Simulation summary

Nb2CoB2 [P4/mbm], (201) surface / r²SCAN / γ$_{surf}$: 2.9 J/m^2